Task: estimate the DFT (PBEsol) result for AlB2-type MgB2(11-20) (P6/mmm) (7.7 Å slab).
Answer: density of states within about 0.2 eV of the Fermi level 0.338 states/eV per atom

Task: estimate the HSE06@PBE result for a Se_{S}⁰ center (site 4 of 7) in HfSn3S7Se (P3m1) (36-atom simulation cell).
Answer: calculated widest gap near the Fermi level 1.368 eV and calculated gap between filled and empty levels 1.368 eV

Task: estimate the DFT (PBEsol) result for GaAl2P3 (P3m1).
Answer: volume 20 Å³ per atom

Q: What does WC give for a V_{Nb}⁰ center (site 2 of 3) in TaNb5As6 (P-6m2) (36-atom simulation cell)?
A: The density of states within about 0.4 eV of the Fermi level is 0.563 states/eV per atom.

Task: estimate the DFT (r2SCAN) result for KHg2(1 0 0) (Imma) (10.2 Å slab).
Answer: density of states within about 0.2 eV of the Fermi level 0.479 states/eV per atom

Task: estimate the SevenNet-l3i5 (machine-learned potential) result for the (010) surface of Cd2SnO4 (Pbam) (10.0 Å film).
Answer: surface energy 0.8 J/m²

Q: What does DFT (PBEsol) give for TaNbP2 (P-6m2)?
A: The lattice constant a is 3.284 Å and the lattice constant c is 6.648 Å.

Q: What does DFT (PBEsol) give for AlGa5P3As3 (Cm) (remark: doubtful)?
A: The static dielectric constant is 13.